Simulation summary

[r²SCAN on HSE06 geometries] hexagonal lanthanum oxide, Sn_{La}, charge 0, spin 1/2, about C3v symmetry, nucleus: La with 7 O at 2.35 to 2.71 Å, 3.63 Å from the atom with the most spin, mean of 3 alike (remark: this charge is never the stable one; the isotropic part lacks core polarization): isotropic ¹³⁹La hyperfine coupling a = 10.2 MHz, axial ¹³⁹La hyperfine coupling b (A∥ = a + 2b) = 0.61 MHz